Computed values

With PBEsol+D3(BJ), we obtain for substitutional Sn on the Ga site (SnGa) in chalcopyrite copper gallium selenide (space group I-42d) (sublattice concentration 1/8) (remark: doubtful: it includes the strain energy of another functional's geometry) a substitution energy E_sub of 1.34 eV.
With PBE+D3(BJ), we obtain for substitutional Hg on the Li site (HgLi) in Na2Li2Ba3SrH12 (space group P-4m2) (sublattice concentration 1/4) (remark: doubtful: it includes the strain energy of another functional's geometry) a substitution energy E_sub of 3.44 eV.
Calculations on substitutional Ga on the Si site (GaSi) (site 6 of 7) in Ge3Si7 (space group Cm) (sublattice concentration 1/21) with AM05 (remark: doubtful: it includes the strain energy of another functional's geometry) yield a substitution energy E_sub of 0.53 eV.
Calculations on substitutional Sb on the Ge site (SbGe) (site 3 of 3) in SnSi4C2Ge3 (space group Cm) (sublattice concentration 1/9) with DFT-PBEsol yield a substitution energy E_sub of 0.84 eV.
With DFT-PBEsol, we obtain for Si substituting for Ga (next to 3 As and 1 P) in GaAlPAs (space group P3m1) (1 in 8) a substitution energy E_sub of 1.21 eV.
With DFT-PBEsol, we obtain for substitutional Sc on the Hf site (ScHf) in ZrHfO4 (space group P-4m2) (sublattice concentration 1/4) (remark: doubtful) a substitution energy E_sub of 2.98 eV.
Calculations on substitutional As on the Ge site (AsGe) in GeSi3 (space group Fmm2) (sublattice concentration 1/8) with DFT-PBEsol yield a substitution energy E_sub of 0.27 eV.
Calculations on O substituting for P (site 1 of 2) in In3P2Sb (space group P3m1) (1 in 8) with DFT (LDA) (remark: doubtful) yield a substitution energy E_sub of -1.35 eV.
Calculations on substitutional Cl on the S site (ClS) in ScS (scandium monosulfide) (space group R-3m) (+3% (111) epitaxial strain, dopant fraction 1/16) with PET-MAD-S 1.6 (machine-learned potential) yield a substitution energy E_sub of 1.45 eV.
With PET-OMat-S (machine-learned potential), we obtain for substitutional Ga on the Al site (GaAl) (site 1 of 3) in HfAl3 (hafnium trialuminide) (space group C2/m) (sublattice concentration 1/24) a substitution energy E_sub of -0.03 eV.
Calculations on substitutional Bi on the Ge site (BiGe) in Ca4SiGe (space group P4/mmm) (sublattice concentration 1/4) with DFT-PBE (remark: doubtful: it includes the strain energy of another functional's geometry) yield a substitution energy E_sub of -0.15 eV.
With DFT-r2SCAN, we obtain for substitutional Sn on the Na site (SnNa) in rocksalt sodium hydride (sublattice concentration 1/16) a substitution energy E_sub of 3.72 eV.